TiSSe, isolated sheet, lattice parameters set to ZrSSe values by HSE06 → valence band maximum below the vacuum level 6.41 eV
ZrSSe, isolated sheet by PBEsol (remark: doubtful) → valence band maximum below the vacuum level 5.75 eV
ordered MoS$_{0.5}$Se$_{1.5}$, isolated sheet by PBEsol (remark: doubtful) → valence band maximum below the vacuum level 5.33 eV
ordered Sn$_{0.5}$Ge$_{0.5}$Sb$_2$Te$_4$, isolated sheet by PBE (remark: doubtful: the k-points may have missed a band edge, or a crossing of bands) → valence band maximum below the vacuum level 5.08 eV
CrOCl, sheet, +0.8% biaxial strain in its plane by revPBE → valence band maximum below the vacuum level 5.67 eV
ScSbSeTe$_2$, isolated sheet by PBE → valence band maximum below the vacuum level 5.29 eV
MoSe$_2$, isolated sheet, lattice parameters set to MoS$_2$ values by PBE → valence band maximum below the vacuum level 5.14 eV
WMoO6, sheet by revPBE (remark: doubtful) → valence band maximum below the vacuum level 8.09 eV